Compound & Case & Functional & Integrated spin density summed over all C sites [electrons] & Integrated spin density summed over all Cl sites [electrons] & Integrated spin density summed over all F sites [electrons] & Integrated spin density summed over all Si sites [electrons] \\
\hline
4H-CSi & chlorine-fluorine pair ($\mathrm{Cl_{C}}$–$\mathrm{F_{i}}$), 4H polytype, q = +1, S = 1/2, hexagonal C site, near-C1 symmetry & PBEsol on HSE06 geometries & 0.27 & 0.03 & 0.01 & 0.70 \\